Si₀.₅Ge₀.₅(100)-(2×1), one H on each dimer atom, with 6.5 H nm⁻² subsequently substituted by Br, 1.23 nm² supercell / RPBE//r²SCAN+rVV10 (remark: one random arrangement of the alloy; r2SCAN+rVV10 missed its lab check on level shifts) / shift of the vacuum level from the unmodified surface (against the potential deep in the slab): 0.96 eV
amorphous indium gallium oxide with an atomic In:Ga ratio of 1:1, O atom (bonded to 2 In and 2 Ga; 3.82 Å from the defect) at an O vacancy holding one H (charge +1; as H on metal; the missing O was bonded to 1 In and 2 Ga; nearest metals Ga at 1.8 Å, Ga at 2.2 Å, In at 2.5 Å, Ga at 2.8 Å and In at 3.6 Å) / DFT-r2SCAN (remark: not checked against measurements; a learned potential made the glass; without the cell's charged background, about 0.2 eV higher per unit of positive charge; with the core hole its sign may differ) / initial-state O 1s binding-energy shift (relative to its element's mean in the defect-free film): 0.82 eV / initial-state O 1s binding-energy shift (relative to the same atom without the defect): -0.15 eV
a-HfO₂ with an OH site density of 6.7 sites/nm², reaction O-H* + HfCp(NMe2)3 → O-Hf(C5H5)(NMe2)2* + HNMe2 (HfCp(NMe2)3 = (cyclopentadienyl)tris(dimethylamido)hafnium) at a full inhibitor layer of ethanethiol (bound by EtSH + OH* → C2H5S* + H2O; 3.3 per nm²), less one molecule per cell,, 10 Pa gas pressure, 1.19 nm² cell / transition-state theory on rev-vdW-DF2//r²SCAN+rVV10 (remark: not checked against measurements; a lower path may exist; a spectator ligand has slipped on or left its metal; one patch of a glass that a learned potential made; with estimated vibrations) / log10 of the net rate per site in s⁻¹, ignoring competing reactions (150 °C): -12.4 / log10 of the net rate per site in s⁻¹, ignoring competing reactions (250 °C): -11.4 / log10 of the net rate per site in s⁻¹, ignoring competing reactions (350 °C): -10.7
hexagonal GaN (gallium(III) nitride) in P6₃mc, hexagonal, threading screw (c-type) dislocation, Burgers vector [0001], line along [0001], core structure: double 6 ring, with bonds between like atoms, dipole array with cores 19 Å apart / DFT-r2SCAN (remark: not checked against measurements) / shortest Ga-N bond (at the core): 1.88 Å / longest Ga-N bond (at the core): 2.18 Å / Ga-Ga bond length (at the core): 2.25 Å / N-N bond length (at the core): 1.48 Å
hydrolytic Si–N scission mediated by aqueous H₂SO₄ in a Si(NHSiH₃)₂F-NHSiH₃ cluster representing silicon nitride, reactants plus 3 explicit H2O, preformed etchant complex conc. 1 M, associative mechanism, alt. to lowest path found / ωB97M-V/C-PCM//B3LYP-D4 (remark: this method missed its lab check; rough, as a constrained structure stands in for a saddle; ωB97M-V's Si-N barriers are far below those from measured etch rates) / Gibbs energy barrier at 25 °C (largest rise from the reactants or any minimum reached first): 85.9 kJ/mol
bcc tantalum metal, Co on a lattice site (Co_Ta) / DFT-PBEsol (remark: this method missed its lab check) / isotropic principal value of the elastic dipole (positive if it expands the crystal): -9.9 eV
the gas-phase dissociative electron attachment e⁻ + GaClI → GaI⁻ + Cl / r²SCAN-D4//ωB97X-D3(BJ) (remark: not checked against measurements) / thermochemical threshold energy at 0 K: 1.80 eV
gas-phase dissociative ionization e⁻ + Mo(MeCp)(CO)2(NO) → Mo(MeCp)(CO)2⁺ + NO + 2 e⁻ / r²SCAN-D4//ωB97X-D3(BJ) (remark: not checked against measurements; a ground state's spin is unsure) / thermochemical threshold energy at 0 K: 10.68 eV
BHOC(CH₃)(CHC(CH₃)(O))* → acac* + BH* on Ni(111), acac: acetylacetonate / harmonic transition-state theory on RPBE//rev-vdW-DF2 / log10 of the forward rate constant in s⁻¹ (200 °C): 0.6 / log10 of the forward rate constant in s⁻¹ (300 °C): 2.9 / log10 of the forward rate constant in s⁻¹ (400 °C): 4.5 / log10 of the backward rate constant in s⁻¹ (300 °C, per site at unit coverages): 7.5
amorphous indium gallium zinc oxide (In:Ga:Zn = 1:4:1 in atomic ratio) with interstitial hydrogen, realization no. 4 of the 174-atom cell, electron chemical potential at the CBM, atomic reference ½H₂ / HISS (remark: a learned potential made the glass; the activation energy is too high, to judge by measurements) / lowest formation energy plus long-range migration barrier (charge +1): 0.97 eV
phosphorus at the coincidence-lattice interface of rhodium (111) with the tantalum-terminated (0001) face of WC-type TaN, most stable solute position, Γ = 1/1.00 atoms/nm², 16:13 interface supercell, twisted by 13.9°, TaN lattice strained 1.5% and 1.5% / DFT-r2SCAN (remark: an idealized interface, with no sites tried inside the TaN) / shortest P-Rh distance from the solute: 2.35 Å / shortest P-Ta distance from the solute: 2.61 Å / Bader charge of the P solute: -0.23 e / Voronoi volume of the P solute: 12.7 Å³
amorphous In-Ga-Zn-O (In:Ga:Zn = 4:1:1), Ga atom (neighbours O at 1.85, 1.89, 1.90, 1.91 and 2.13 Å; nearest metal Ga at 2.88 Å), quenched, defect-free, sample ID 4 / r²SCAN ΔSCF (remark: not checked against measurements; a learned potential made the glass) / core-level Ga 2p binding-energy shift (relative to its element's mean in the defect-free film): -0.03 eV